Compound  Symmetry  Theory  Result
Pb2Ni(PO4)2  P21/c  r2SCAN+U  Vzz(Ni) -2.81 ×10²¹ V/m²; Ni quadrupolar asymmetry parameter ηQ 0.29; absolute value of the nuclear quadrupole coupling constant of nickel 11.0 MHz; max. NQR freq. (Ni) 5.59 MHz
LiPtH2F8  P-1  r2SCAN+rVV10  ΔEf -1.8 eV atom⁻¹
Ac4CaS7  Cm  r2SCAN+rVV10  6d-projected electron count per Ac site in the occupied bands 1.7; 5f-projected electron count per Ac site in the occupied bands 0.5; barycentre of the filled part of the Ac 5f band referenced to the valence band edge Ev -2.33 eV; 3p-projected electron count per S site in the occupied bands 4.7; barycentre of the filled part of the S 3p band referenced to the valence band edge Ev -1.51 eV
La4AsSe3  Pm-3m  r2SCAN+rVV10  average Bader volume of La 23.3 Å^3; average Bader volume of As 35.4 Å^3; average Bader volume of Se 32.8 Å^3